Calculated properties

With rev-vdW-DF2//r²SCAN+rVV10, we obtain for the reaction O-Hf(MeCp)2(OMe)* + H2O → O-Hf(MeCp)(OH)(OMe)* + MeCpH (co-reactant's ligand exchange; following O-H* + Hf(MeCp)2Me(OMe) → O-Hf(MeCp)2(OMe)* + CH4; the grafted Hf is bonded to one O of the surface) on α-cristobalite SiO2(101) terminated by 4.9 non-geminal single silanol groups per nm² (A = 1.63 nm² per surface cell) (remark: r2SCAN+rVV10 missed its lab check on barriers; a higher saddle may lie on the way) an Ea from the adsorbed state of 1.13 eV, a transition state energy with respect to the isolated reactants of 0.43 eV, an energy barrier of the reverse surface reaction, from adsorbed products of 0.81 eV and an overall reaction barrier, maximum energy rise from any state to a subsequent state, including product desorption of 1.13 eV.